When Al4As3P (P-43m) is calculated with HSE06 (remark: doubtful: it includes the strain energy of another functional's geometry), the mixing energy relative to AlAs and AlP in the F-43m structure is 6.414 meV per atom.
When ZrHfCd2O6 (R3, no. 146) is calculated with PBE, the calculated largest eigenvalue gap in the neighborhood of the Fermi level is 2.341 eV and the calculated energy separation between the highest filled and lowest empty states is 2.341 eV.